Relaxed structures from a DFT study of H at the Σ5 (310)[001] symmetric tilt grain boundary in bcc W

They can include metastable forms and reference structures, such as a clean host or a free molecule. Learned potentials proposed many of the starting structures, and made any amorphous part.

A periodic cell (HW130), relaxed in r2SCAN with the first 15 atoms held:
131
Lattice="7.9225 5.0106 0 -7.9225 5.0106 0 0 0 26.6772" pbc="T T T"
W -6.338 4.475 0
W -3.169 4.475 0
W 0 4.475 0
W 3.169 4.476 0
W 6.338 4.475 0
W 0.373 1.506 1.23
W -4.381 6.518 1.23
W -1.212 6.517 1.23
W 1.957 6.517 1.23
W 5.126 6.517 1.23
W -0.372 1.506 25.447
W -5.125 6.518 25.447
W -1.957 6.517 25.447
W 1.212 6.517 25.447
W 4.381 6.517 25.447
W -4.457 3.512 2.147
W -1.288 3.512 2.147
W 1.881 3.512 2.146
W 5.05 3.512 2.146
W 0.297 8.522 2.147
W -6.034 5.497 3.162
W -2.865 5.497 3.162
W 0.304 5.497 3.162
W 3.473 5.497 3.162
W 6.642 5.497 3.162
W -2.866 2.507 4.174
W 0.303 2.507 4.174
W 3.472 2.508 4.175
W -1.281 7.518 4.174
W 1.888 7.518 4.175
W -4.454 4.505 5.163
W -1.286 4.505 5.162
W 1.883 4.505 5.162
W 5.053 4.505 5.162
W 0.299 9.515 5.162
W -1.283 1.495 6.159
W 1.886 1.495 6.158
W -2.867 6.506 6.16
W 0.302 6.506 6.159
W 3.47 6.506 6.159
W -2.869 3.501 7.172
W 0.299 3.501 7.171
W 3.469 3.501 7.172
W -1.284 8.512 7.173
W 1.885 8.511 7.175
W 0.296 0.49 8.169
W -4.458 5.502 8.168
W -1.29 5.502 8.169
W 1.88 5.502 8.17
W 5.049 5.501 8.169
W -1.288 2.488 9.157
W 1.879 2.49 9.151
W -2.869 7.501 9.156
W 0.297 7.498 9.159
W 3.467 7.498 9.158
W -6.045 4.505 10.176
W -2.872 4.505 10.169
W 0.294 4.51 10.172
W 3.464 4.51 10.169
W 6.63 4.508 10.174
W 0.281 1.483 11.179
W -4.471 6.489 11.157
W -1.302 6.495 11.191
W 1.871 6.495 11.189
W 5.04 6.494 11.189
W -4.392 3.483 12.101
W -1.229 3.492 12.105
W 1.928 3.502 12.09
W 5.109 3.498 12.111
W 0.348 8.495 12.105
H -4.771 6.644 13.121
W -6.364 5.534 13.344
W -3.158 5.54 13.343
W -0.011 5.533 13.343
W 3.166 5.526 13.339
W 6.34 5.537 13.339
W -5.112 3.495 14.574
W -1.933 3.485 14.576
W 1.233 3.497 14.569
W 4.412 3.506 14.594
W -0.359 8.504 14.575
W -0.288 1.489 15.486
W -5.043 6.504 15.511
W -1.875 6.498 15.493
W 1.293 6.5 15.484
W 4.459 6.503 15.487
W -6.636 4.511 16.507
W -3.465 4.513 16.503
W -0.295 4.513 16.505
W 2.872 4.517 16.509
W 6.042 4.516 16.508
W -1.883 2.493 17.52
W 1.286 2.495 17.519
W -3.466 7.506 17.525
W -0.298 7.504 17.52
W 2.869 7.504 17.519
W -0.297 0.496 18.507
W -5.051 5.506 18.508
W -1.883 5.505 18.507
W 1.285 5.506 18.507
W 4.455 5.507 18.508
W -3.47 3.505 19.502
W -0.301 3.505 19.504
W 2.868 3.505 19.505
W -1.885 8.515 19.505
W 1.284 8.515 19.504
W -1.887 1.498 20.519
W 1.282 1.498 20.518
W -3.471 6.508 20.519
W -0.302 6.509 20.518
W 2.866 6.509 20.518
W -5.056 4.507 21.514
W -1.887 4.507 21.514
W 1.282 4.507 21.514
W 4.451 4.507 21.514
W -0.302 9.518 21.514
W -3.475 2.509 22.502
W -0.306 2.508 22.503
W 2.863 2.509 22.503
W -1.891 7.519 22.503
W 1.279 7.519 22.503
W -6.643 5.498 23.515
W -3.474 5.498 23.516
W -0.305 5.498 23.515
W 2.864 5.498 23.515
W 6.033 5.498 23.515
W -5.053 3.513 24.532
W -1.884 3.513 24.532
W 1.285 3.513 24.532
W 4.454 3.513 24.531
W -0.3 8.523 24.532

A periodic cell (HW130), relaxed in r2SCAN with the first 15 atoms held:
131
Lattice="7.9225 5.0106 0 -7.9225 5.0106 0 0 0 26.6772" pbc="T T T"
W -6.338 4.475 0
W -3.169 4.475 0
W 0 4.475 0
W 3.169 4.476 0
W 6.338 4.475 0
W 0.373 1.506 1.23
W -4.381 6.518 1.23
W -1.212 6.517 1.23
W 1.957 6.517 1.23
W 5.126 6.517 1.23
W -0.372 1.506 25.447
W -5.125 6.518 25.447
W -1.957 6.517 25.447
W 1.212 6.517 25.447
W 4.381 6.517 25.447
W -4.456 3.512 2.146
W -1.287 3.512 2.146
W 1.882 3.512 2.146
W 5.051 3.512 2.146
W 0.298 8.523 2.146
W -6.033 5.498 3.161
W -2.864 5.498 3.162
W 0.305 5.498 3.161
W 3.474 5.498 3.162
W 6.643 5.498 3.162
W -2.864 2.509 4.174
W 0.305 2.509 4.174
W 3.474 2.509 4.174
W -1.279 7.52 4.174
W 1.889 7.52 4.174
W -4.452 4.507 5.161
W -1.284 4.507 5.161
W 1.885 4.507 5.161
W 5.055 4.507 5.162
W 0.301 9.517 5.162
W -1.28 1.498 6.159
W 1.889 1.498 6.157
W -2.865 6.508 6.16
W 0.304 6.508 6.158
W 3.473 6.508 6.159
W -2.866 3.503 7.172
W 0.302 3.504 7.171
W 3.472 3.503 7.171
W -1.282 8.514 7.171
W 1.887 8.514 7.172
W 0.298 0.493 8.167
W -4.456 5.502 8.165
W -1.287 5.505 8.168
W 1.882 5.506 8.168
W 5.053 5.505 8.169
W -1.283 2.492 9.158
W 1.882 2.493 9.15
W -2.867 7.505 9.158
W 0.3 7.501 9.158
W 3.471 7.501 9.158
W -6.044 4.507 10.17
W -2.869 4.508 10.17
W 0.3 4.514 10.171
W 3.466 4.516 10.165
W 6.639 4.516 10.168
W -4.47 6.484 11.145
W 0.291 1.488 11.186
W -1.293 6.499 11.186
W 1.875 6.5 11.188
W 5.045 6.497 11.189
W -4.393 3.494 12.104
W -1.222 3.497 12.105
W 1.927 3.505 12.093
W 5.105 3.507 12.114
W 0.353 8.506 12.107
H -4.141 7.297 12.913
W -6.346 5.532 13.338
W -3.176 5.534 13.35
W -0.005 5.536 13.341
W 3.164 5.542 13.341
W 6.339 5.541 13.341
W -5.115 3.499 14.573
W -1.936 3.488 14.575
W 1.231 3.493 14.568
W 4.41 3.505 14.606
W -0.36 8.508 14.576
W -0.291 1.491 15.491
W -5.049 6.501 15.505
W -1.873 6.497 15.497
W 1.29 6.502 15.486
W 4.458 6.505 15.491
W -6.637 4.514 16.508
W -3.465 4.515 16.505
W -0.296 4.515 16.506
W 2.868 4.518 16.511
W 6.04 4.518 16.51
W -1.885 2.494 17.521
W 1.283 2.495 17.52
W -3.468 7.505 17.526
W -0.3 7.506 17.521
W 2.868 7.506 17.519
W -0.299 0.497 18.51
W -5.053 5.506 18.509
W -1.884 5.506 18.508
W 1.284 5.507 18.509
W 4.453 5.508 18.509
W -3.471 3.506 19.504
W -0.302 3.506 19.505
W 2.866 3.506 19.506
W -1.886 8.516 19.506
W 1.282 8.516 19.505
W -1.888 1.499 20.52
W 1.281 1.499 20.519
W -3.472 6.509 20.52
W -0.303 6.509 20.519
W 2.865 6.51 20.519
W -5.056 4.507 21.515
W -1.887 4.507 21.515
W 1.281 4.507 21.515
W 4.45 4.508 21.515
W -0.303 9.518 21.515
W -3.476 2.509 22.503
W -0.307 2.509 22.504
W 2.862 2.509 22.504
W -1.891 7.52 22.504
W 1.278 7.519 22.504
W -6.643 5.499 23.516
W -3.474 5.499 23.516
W -0.305 5.499 23.516
W 2.864 5.499 23.516
W 6.033 5.499 23.516
W -5.053 3.513 24.532
W -1.884 3.513 24.532
W 1.285 3.513 24.532
W 4.454 3.513 24.532
W -0.3 8.523 24.532

A periodic cell (HW130), relaxed in r2SCAN with the first 15 atoms held:
131
Lattice="7.9225 5.0106 0 -7.9225 5.0106 0 0 0 26.6772" pbc="T T T"
W -6.338 4.475 0
W -3.169 4.475 0
W 0 4.475 0
W 3.169 4.476 0
W 6.338 4.475 0
W 0.373 1.506 1.23
W -4.381 6.518 1.23
W -1.212 6.517 1.23
W 1.957 6.517 1.23
W 5.126 6.517 1.23
W -0.372 1.506 25.447
W -5.125 6.518 25.447
W -1.957 6.517 25.447
W 1.212 6.517 25.447
W 4.381 6.517 25.447
W -4.457 3.511 2.146
W -1.288 3.511 2.145
W 1.881 3.511 2.145
W 5.05 3.511 2.145
W 0.296 8.522 2.146
W -6.035 5.496 3.161
W -2.866 5.496 3.161
W 0.303 5.496 3.16
W 3.472 5.496 3.161
W 6.641 5.496 3.161
W -2.868 2.506 4.173
W 0.301 2.506 4.173
W 3.47 2.507 4.173
W -1.283 7.517 4.173
W 1.886 7.518 4.173
W -4.456 4.504 5.161
W -1.288 4.504 5.16
W 1.882 4.504 5.16
W 5.051 4.503 5.161
W 0.297 9.514 5.161
W -1.286 1.494 6.158
W 1.884 1.494 6.156
W -2.87 6.504 6.158
W 0.299 6.505 6.156
W 3.469 6.505 6.157
W -2.873 3.499 7.171
W 0.296 3.499 7.169
W 3.466 3.499 7.171
W -1.288 8.51 7.169
W 1.882 8.51 7.17
W 0.292 0.489 8.167
W -4.462 5.5 8.168
W -1.295 5.5 8.165
W 1.876 5.499 8.163
W 5.045 5.499 8.167
W -1.294 2.485 9.155
W 1.877 2.486 9.15
W -2.876 7.497 9.157
W 0.295 7.496 9.153
W 3.464 7.497 9.158
W -6.046 4.508 10.167
W -2.881 4.507 10.169
W 0.285 4.505 10.16
W 3.461 4.508 10.163
W 6.634 4.506 10.165
W 0.277 1.48 11.185
W -4.482 6.488 11.181
W -1.3 6.489 11.183
W 1.861 6.496 11.169
W 5.036 6.484 11.188
W -4.406 3.479 12.108
W -1.244 3.491 12.101
W 1.869 3.492 12.061
W 5.149 3.47 12.101
W 0.357 8.503 12.104
H 3.514 3.812 13.044
W -6.337 5.538 13.337
W -3.182 5.529 13.341
W -0.009 5.535 13.336
W 6.337 5.54 13.346
W 3.126 5.633 13.37
W -5.11 3.502 14.577
W -1.943 3.505 14.574
W 1.218 3.497 14.579
W 4.451 3.499 14.634
W -0.348 8.515 14.577
W -0.289 1.499 15.488
W -5.037 6.511 15.488
W -1.869 6.503 15.488
W 1.294 6.509 15.487
W 4.463 6.514 15.502
W -6.632 4.524 16.51
W -3.463 4.524 16.511
W -0.293 4.519 16.508
W 2.872 4.522 16.513
W 6.05 4.524 16.517
W -1.881 2.498 17.523
W 1.289 2.499 17.522
W -3.463 7.51 17.528
W -0.295 7.509 17.523
W 2.871 7.511 17.522
W -0.293 0.502 18.512
W -5.049 5.512 18.508
W -1.881 5.51 18.508
W 1.287 5.511 18.509
W 4.456 5.511 18.513
W -3.468 3.509 19.507
W -0.299 3.509 19.507
W 2.87 3.509 19.507
W -1.883 8.519 19.506
W 1.286 8.52 19.507
W -1.885 1.502 20.521
W 1.284 1.502 20.52
W -3.469 6.512 20.521
W -0.3 6.512 20.52
W 2.868 6.513 20.52
W -5.054 4.51 21.515
W -1.885 4.51 21.515
W 1.284 4.51 21.516
W 4.453 4.51 21.516
W -0.3 9.52 21.517
W -3.474 2.511 22.504
W -0.304 2.511 22.505
W 2.865 2.511 22.505
W -1.889 7.521 22.505
W 1.28 7.522 22.505
W -6.642 5.5 23.516
W -3.473 5.5 23.516
W -0.304 5.5 23.516
W 2.865 5.5 23.517
W 6.034 5.5 23.517
W -5.052 3.514 24.532
W -1.884 3.514 24.532
W 1.286 3.513 24.532
W 4.455 3.513 24.532
W -0.299 8.524 24.533

A periodic cell (HW130), relaxed in r2SCAN with the first 15 atoms held:
131
Lattice="7.9225 5.0106 0 -7.9225 5.0106 0 0 0 26.6772" pbc="T T T"
W -6.338 4.475 0
W -3.169 4.475 0
W 0 4.475 0
W 3.169 4.476 0
W 6.338 4.475 0
W 0.373 1.506 1.23
W -4.381 6.518 1.23
W -1.212 6.517 1.23
W 1.957 6.517 1.23
W 5.126 6.517 1.23
W -0.372 1.506 25.447
W -5.125 6.518 25.447
W -1.957 6.517 25.447
W 1.212 6.517 25.447
W 4.381 6.517 25.447
W -4.455 3.512 2.145
W -1.287 3.512 2.145
W 1.883 3.512 2.145
W 5.052 3.512 2.145
W 0.298 8.522 2.145
W -6.032 5.498 3.16
W -2.863 5.498 3.16
W 0.306 5.498 3.161
W 3.475 5.498 3.16
W 6.644 5.497 3.161
W -2.863 2.509 4.172
W 0.307 2.509 4.172
W 3.475 2.509 4.173
W -1.278 7.519 4.172
W 1.891 7.519 4.173
W -4.45 4.506 5.16
W -1.282 4.507 5.16
W 1.887 4.507 5.16
W 5.057 4.507 5.16
W 0.303 9.517 5.16
W -1.278 1.497 6.157
W 1.891 1.497 6.155
W -2.862 6.508 6.155
W 0.307 6.508 6.157
W 3.476 6.507 6.157
W -2.864 3.502 7.169
W 0.304 3.503 7.168
W 3.474 3.504 7.168
W -1.277 8.514 7.168
W 1.891 8.514 7.172
W 0.301 0.493 8.164
W -4.452 5.503 8.162
W -1.282 5.504 8.167
W 1.886 5.503 8.168
W 5.056 5.503 8.166
W 1.885 2.494 9.148
W -2.858 7.505 9.147
W -1.279 2.489 9.155
W 0.305 7.5 9.156
W 3.474 7.501 9.152
W -6.041 4.506 10.166
W -2.859 4.507 10.163
W 0.302 4.511 10.172
W 3.469 4.513 10.167
W 6.64 4.509 10.17
W -4.452 6.522 11.133
W 0.294 1.486 11.178
W -1.291 6.499 11.188
W 1.877 6.495 11.187
W 5.047 6.495 11.185
W -4.379 3.461 12.095
W -1.217 3.487 12.108
W 1.944 3.494 12.108
W 5.112 3.497 12.106
W 0.355 8.504 12.105
H -4.786 5.401 12.575
W -0.004 5.54 13.343
W 3.162 5.536 13.344
W 6.315 5.542 13.349
W -3.109 5.549 13.355
W -6.45 5.555 13.42
W -5.123 3.498 14.579
W -1.937 3.498 14.581
W 1.223 3.506 14.575
W 4.387 3.498 14.575
W -0.371 8.505 14.576
W -0.301 1.496 15.496
W -5.058 6.51 15.509
W -1.878 6.502 15.502
W 1.285 6.508 15.49
W 4.454 6.507 15.49
W -6.645 4.515 16.515
W -3.475 4.518 16.507
W -0.302 4.517 16.514
W 2.866 4.522 16.51
W 6.032 4.516 16.511
W -1.892 2.497 17.525
W 1.278 2.497 17.525
W -3.476 7.508 17.526
W -0.304 7.509 17.526
W 2.863 7.508 17.521
W -0.306 0.499 18.511
W -5.059 5.508 18.512
W -1.89 5.509 18.512
W 1.28 5.509 18.51
W 4.448 5.509 18.509
W -3.476 3.507 19.506
W -0.308 3.508 19.509
W 2.862 3.508 19.508
W -1.891 8.518 19.507
W 1.278 8.517 19.508
W -1.892 1.499 20.521
W 1.277 1.5 20.52
W -3.476 6.51 20.521
W -0.307 6.511 20.521
W 2.862 6.511 20.52
W -5.06 4.509 21.517
W -1.891 4.508 21.517
W 1.278 4.509 21.516
W 4.447 4.509 21.516
W -0.307 9.519 21.516
W -3.478 2.51 22.505
W -0.309 2.51 22.505
W 2.86 2.51 22.505
W -1.894 7.52 22.505
W 1.275 7.521 22.505
W -6.645 5.499 23.517
W -3.476 5.499 23.517
W -0.307 5.499 23.517
W 2.862 5.499 23.516
W 6.031 5.499 23.517
W -5.054 3.513 24.533
W -1.886 3.513 24.533
W 1.284 3.513 24.533
W 4.453 3.513 24.532
W -0.301 8.524 24.532

A periodic cell (HW130), relaxed in r2SCAN with the first 15 atoms held:
131
Lattice="7.9225 5.0106 0 -7.9225 5.0106 0 0 0 26.6772" pbc="T T T"
W -6.338 4.475 0
W -3.169 4.475 0
W 0 4.475 0
W 3.169 4.476 0
W 6.338 4.475 0
W 0.373 1.506 1.23
W -4.381 6.518 1.23
W -1.212 6.517 1.23
W 1.957 6.517 1.23
W 5.126 6.517 1.23
W -0.372 1.506 25.447
W -5.125 6.518 25.447
W -1.957 6.517 25.447
W 1.212 6.517 25.447
W 4.381 6.517 25.447
W -4.456 3.513 2.145
W -1.287 3.513 2.146
W 1.882 3.513 2.145
W 5.051 3.513 2.146
W 0.298 8.524 2.146
W -6.033 5.5 3.161
W -2.864 5.499 3.16
W 0.305 5.499 3.161
W 3.475 5.499 3.161
W 6.643 5.499 3.16
W -2.863 2.51 4.173
W 0.306 2.511 4.173
W 3.475 2.511 4.173
W -1.279 7.521 4.173
W 1.89 7.521 4.173
W -4.452 4.509 5.16
W -1.282 4.509 5.16
W 1.887 4.509 5.16
W 5.056 4.509 5.16
W 0.302 9.519 5.16
W -1.278 1.501 6.156
W 1.89 1.5 6.159
W -2.863 6.511 6.156
W 0.306 6.511 6.156
W 3.475 6.511 6.157
W -2.864 3.507 7.168
W 0.304 3.506 7.17
W 3.473 3.506 7.17
W -1.279 8.518 7.168
W 1.889 8.518 7.172
W 0.302 0.496 8.165
W -4.452 5.506 8.164
W -1.284 5.507 8.164
W 1.885 5.509 8.165
W 5.056 5.508 8.164
W -1.281 2.494 9.154
W 1.886 2.5 9.155
W -2.862 7.506 9.151
W 0.302 7.505 9.153
W 3.474 7.507 9.154
W -6.036 4.508 10.167
W -2.862 4.508 10.167
W 0.3 4.519 10.168
W 3.474 4.523 10.164
W 6.636 4.516 10.169
W 0.263 1.48 11.171
W -4.425 6.498 11.156
W -1.296 6.5 11.184
W 1.877 6.51 11.178
W 5.045 6.506 11.187
W -4.39 3.504 12.104
W -1.217 3.502 12.107
W 5.111 3.501 12.11
W 1.958 3.588 12.113
W 0.347 8.496 12.099
H 1.92 1.727 12.169
W 6.322 5.541 13.34
W -0.014 5.553 13.347
W 3.172 5.574 13.346
W -6.393 5.461 13.435
W -3.18 5.535 13.352
W -5.104 3.478 14.587
W -1.948 3.494 14.572
W 1.215 3.509 14.58
W 4.378 3.5 14.573
W -0.37 8.498 14.574
W -0.297 1.49 15.493
W -5.053 6.498 15.499
W -1.888 6.501 15.492
W 1.284 6.501 15.499
W 4.462 6.499 15.506
W -6.643 4.508 16.516
W -3.471 4.515 16.513
W -0.306 4.514 16.51
W 2.863 4.515 16.509
W 6.033 4.513 16.509
W -1.889 2.493 17.523
W 1.278 2.493 17.523
W -3.475 7.506 17.523
W -0.307 7.503 17.522
W 2.863 7.503 17.526
W -0.305 0.494 18.51
W -5.059 5.506 18.51
W -1.89 5.506 18.511
W 1.279 5.505 18.512
W 4.449 5.505 18.514
W -3.475 3.504 19.508
W -0.307 3.505 19.507
W 2.862 3.505 19.507
W -1.891 8.515 19.506
W 1.278 8.514 19.509
W -1.892 1.497 20.52
W 1.277 1.497 20.52
W -3.476 6.508 20.521
W -0.307 6.508 20.52
W 2.862 6.508 20.521
W -5.059 4.507 21.516
W -1.891 4.506 21.516
W 1.278 4.506 21.516
W 4.447 4.506 21.517
W -0.306 9.517 21.516
W -3.478 2.508 22.505
W -0.309 2.508 22.505
W 2.86 2.508 22.505
W -1.894 7.519 22.504
W 1.275 7.519 22.505
W -6.645 5.498 23.517
W -3.476 5.498 23.517
W -0.307 5.498 23.517
W 2.862 5.498 23.517
W 6.031 5.498 23.517
W -5.054 3.512 24.532
W -1.886 3.512 24.533
W 1.284 3.513 24.532
W 4.453 3.512 24.533
W -0.301 8.523 24.533

A periodic cell (HW130), relaxed in r2SCAN with the first 15 atoms held:
131
Lattice="7.9225 5.0106 0 -7.9225 5.0106 0 0 0 26.6772" pbc="T T T"
W -6.338 4.475 0
W -3.169 4.475 0
W 0 4.475 0
W 3.169 4.476 0
W 6.338 4.475 0
W 0.373 1.506 1.23
W -4.381 6.518 1.23
W -1.212 6.517 1.23
W 1.957 6.517 1.23
W 5.126 6.517 1.23
W -0.372 1.506 25.447
W -5.125 6.518 25.447
W -1.957 6.517 25.447
W 1.212 6.517 25.447
W 4.381 6.517 25.447
W -4.455 3.512 2.146
W -1.286 3.512 2.146
W 1.883 3.513 2.146
W 5.052 3.513 2.146
W 0.299 8.523 2.145
W -6.031 5.499 3.161
W -2.862 5.498 3.161
W 0.307 5.499 3.16
W 3.476 5.499 3.161
W 6.645 5.498 3.161
W -2.861 2.51 4.173
W 0.308 2.51 4.174
W 3.476 2.51 4.172
W -1.277 7.521 4.173
W 1.892 7.52 4.173
W -4.449 4.508 5.161
W -1.28 4.507 5.16
W 1.89 4.508 5.16
W 5.059 4.508 5.161
W 0.305 9.519 5.161
W -1.276 1.499 6.157
W 1.893 1.499 6.158
W -2.861 6.51 6.156
W 0.309 6.51 6.157
W 3.478 6.51 6.157
W -2.86 3.506 7.169
W 0.308 3.505 7.174
W 3.477 3.505 7.169
W -1.276 8.517 7.169
W 1.892 8.516 7.17
W 0.305 0.496 8.169
W -4.45 5.506 8.167
W -1.281 5.505 8.162
W 1.889 5.505 8.164
W 5.06 5.508 8.167
W -1.275 2.495 9.155
W 1.893 2.494 9.155
W -2.861 7.505 9.152
W 0.308 7.505 9.153
W 3.477 7.505 9.154
W -6.036 4.518 10.167
W -2.864 4.512 10.167
W 0.308 4.517 10.177
W 3.481 4.516 10.163
W 6.644 4.515 10.168
W 0.295 1.491 11.189
W -4.457 6.501 11.181
W -1.298 6.503 11.167
W 1.886 6.51 11.162
W 5.055 6.51 11.185
W -4.394 3.505 12.099
W -1.226 3.504 12.102
W 1.966 3.474 12.081
W 5.124 3.496 12.105
W 0.361 8.501 12.107
H 1.583 4.815 13.338
W -6.34 5.525 13.339
W -3.186 5.544 13.343
W 6.351 5.544 13.334
W 3.28 5.622 13.288
W -0.115 5.621 13.39
W -5.117 3.491 14.57
W -1.958 3.497 14.572
W 1.199 3.474 14.596
W 4.392 3.504 14.574
W -0.361 8.517 14.578
W -0.302 1.492 15.495
W -5.053 6.503 15.487
W -1.891 6.511 15.491
W 1.278 6.512 15.513
W 4.462 6.504 15.509
W -6.642 4.519 16.51
W -3.477 4.516 16.509
W -0.314 4.517 16.514
W 2.859 4.519 16.5
W 6.03 4.513 16.51
W -1.893 2.496 17.526
W 1.275 2.495 17.522
W -3.48 7.507 17.523
W -0.309 7.506 17.523
W 2.86 7.506 17.524
W -0.307 0.496 18.51
W -5.062 5.508 18.508
W -1.894 5.509 18.509
W 1.277 5.505 18.512
W 4.446 5.506 18.514
W -3.478 3.506 19.507
W -0.309 3.506 19.508
W 2.859 3.506 19.503
W -1.894 8.517 19.508
W 1.276 8.517 19.507
W -1.894 1.499 20.521
W 1.275 1.499 20.519
W -3.478 6.509 20.52
W -0.31 6.51 20.52
W 2.86 6.51 20.521
W -5.061 4.508 21.516
W -1.893 4.508 21.516
W 1.277 4.507 21.517
W 4.446 4.507 21.517
W -0.307 9.519 21.516
W -3.479 2.509 22.505
W -0.31 2.509 22.505
W 2.859 2.51 22.504
W -1.895 7.52 22.505
W 1.274 7.52 22.504
W -6.646 5.499 23.516
W -3.477 5.498 23.516
W -0.308 5.499 23.516
W 2.861 5.499 23.517
W 6.03 5.499 23.516
W -5.055 3.513 24.533
W -1.886 3.513 24.532
W 1.283 3.513 24.532
W 4.452 3.512 24.533
W -0.301 8.523 24.532

A periodic cell (HW129), relaxed in r2SCAN with the first 15 atoms held:
130
Lattice="7.9225 5.0106 0 -7.9225 5.0106 0 0 0 26.6772" pbc="T T T"
W -6.338 4.475 0
W -3.169 4.475 0
W 0 4.475 0
W 3.169 4.476 0
W 6.338 4.475 0
W 0.373 1.506 1.23
W -4.381 6.518 1.23
W -1.212 6.517 1.23
W 1.957 6.517 1.23
W 5.126 6.517 1.23
W -0.372 1.506 25.447
W -5.125 6.518 25.447
W -1.957 6.517 25.447
W 1.212 6.517 25.447
W 4.381 6.517 25.447
W -4.459 3.516 2.156
W -1.29 3.517 2.155
W 1.879 3.517 2.158
W 5.048 3.516 2.155
W 0.294 8.528 2.16
W -6.04 5.503 3.172
W -2.87 5.505 3.177
W 0.299 5.503 3.173
W 3.467 5.504 3.175
W 6.636 5.504 3.174
W -2.873 2.515 4.187
W 0.295 2.516 4.191
W 3.465 2.515 4.188
W -1.287 7.526 4.188
W 1.882 7.527 4.189
W -4.463 4.514 5.179
W -1.294 4.515 5.18
W 1.873 4.517 5.183
W 5.045 4.514 5.18
W 0.292 9.525 5.186
W -1.297 1.506 6.182
W 1.872 1.507 6.176
W -2.879 6.519 6.19
W 0.29 6.516 6.177
W 3.461 6.515 6.181
W -2.88 3.513 7.189
W 0.291 3.511 7.201
W 3.461 3.509 7.194
W -1.298 8.524 7.194
W 1.868 8.522 7.195
W 0.274 0.505 8.202
W -4.473 5.521 8.187
W -1.305 5.524 8.192
W 1.873 5.511 8.202
W 5.037 5.513 8.201
W -1.302 2.505 9.184
W 1.874 2.505 9.184
W -2.885 7.534 9.223
W 0.277 7.512 9.185
W 3.46 7.518 9.177
W -6.055 4.54 10.184
W -2.89 4.537 10.194
W 0.261 4.542 10.2
W 3.47 4.51 10.214
W 6.599 4.511 10.224
W 0.265 1.497 11.209
W -4.475 6.533 11.227
W 1.857 6.509 11.183
W 5.019 6.494 11.216
W -1.371 6.557 11.245
W -4.429 3.5 12.095
W -1.247 3.499 12.108
W 1.918 3.525 12.09
W 0.372 8.517 12.088
W -6.328 5.531 13.337
W -3.162 5.484 13.313
W -0.026 5.547 13.334
W 6.292 5.473 13.323
H -1.876 8.648 13.262
W 3.123 5.583 13.354
W 4.437 3.479 14.383
W 1.204 3.481 14.549
W -5.114 3.489 14.563
W -1.944 3.47 14.567
W -0.33 8.486 14.569
W -0.3 1.469 15.447
W -5.02 6.508 15.428
W -1.867 6.483 15.458
W 1.299 6.486 15.478
W 4.47 6.483 15.465
W 2.902 4.488 16.434
W -6.63 4.512 16.486
W -3.464 4.505 16.487
W -0.29 4.5 16.486
W 6.033 4.49 16.467
W -1.879 2.477 17.495
W 1.296 2.485 17.487
W -3.462 7.497 17.462
W -0.294 7.492 17.498
W 2.876 7.489 17.498
W -0.296 0.488 18.479
W -5.048 5.501 18.48
W -1.882 5.496 18.485
W 1.292 5.496 18.484
W 4.457 5.492 18.477
W -3.467 3.495 19.485
W -0.296 3.496 19.481
W 2.873 3.498 19.471
W -1.885 8.505 19.478
W 1.285 8.51 19.485
W -1.883 1.49 20.498
W 1.286 1.492 20.498
W -3.468 6.504 20.492
W -0.298 6.501 20.499
W 2.871 6.501 20.499
W -5.053 4.503 21.498
W -1.884 4.502 21.498
W 1.286 4.501 21.497
W 4.454 4.501 21.496
W -0.3 9.513 21.496
W -3.473 2.504 22.491
W -0.304 2.505 22.489
W 2.865 2.506 22.488
W -1.889 7.516 22.489
W 1.28 7.515 22.489
W -6.641 5.497 23.505
W -3.472 5.497 23.503
W -0.303 5.496 23.506
W 2.866 5.496 23.505
W 6.035 5.497 23.505
W -5.053 3.512 24.523
W -1.885 3.512 24.523
W 1.285 3.512 24.521
W 4.454 3.512 24.523
W -0.299 8.523 24.523
